Calculated properties

## magnesium gold bismuth telluride (MgAuBiTe3) (space group P21/m, no. 11)
DFT (PBEsol) results
remark: without LO-TO splitting
highest-frequency Γ mode without LO–TO splitting: 259 cm⁻¹